[HSE06+SOC] Cd2GeP4 (Pnma), electrons: Seebeck coefficient S at room temperature and doping concentration 1e+18 cm⁻³ = -518 μV/K, Seebeck coefficient S at room temperature and doping concentration 1e+19 cm⁻³ = -323 μV/K, Seebeck coefficient S at room temperature and doping concentration 1e+20 cm⁻³ = -142 μV/K, Seebeck coefficient S at room temperature and doping concentration 1e+21 cm⁻³ = -25 μV/K
[r2SCAN] CuO3Ta (C2/m): mean onsite force constant of the copper atoms = 161 N/m, mean onsite force constant of the tantalum atoms = 531 N/m, mean onsite force constant of the oxygen atoms = 250 N/m
[r2SCAN] Y(CO3)F (P-62m) (remark: has imaginary modes; without LO-TO splitting): highest optical phonon frequency at Γ = 1499 cm⁻¹
[r2SCAN] WSe2 (tungsten diselenide) (P-6m2): NLO coefficient d_powder = 6.85 pm/V, largest second-harmonic generation d coefficient for all-parallel polarisations = 9.93 pm/V, Miller's rule coefficient Δ = 0.006 pm/V
[HSE06] cubic spinel Zn2GeO4 (Fd-3m): electronic contribution to the dielectric constant = 3.84, refraction index = 1.96, Δn = 0.000, reflectivity below the band gap = 0.105, clamped-ion polarisability = 8.39 Å³ per formula unit [expt.: Zn2GeO4 (hexagonal, R-3): refractive index = 1.802 (at 589 nm, along c)]
[r²SCAN and r²SCAN+rVV10] ScI3 (scandium iodide) (R-3): static relative permittivity = 8
[r2SCAN] BaIr2B2 (I4/mmm): highest phonon energy ħω_max = 85 meV
[r2SCAN] Na2O12Te4W (C2/c), at 300 K: cubic anharmonic force as a percentage of the harmonic force at classical thermal displacements = 16, percent of heat-carrying phonon scattering due to four-phonon processes = 14, percentage of κ_lat carried by phonon coherences = 40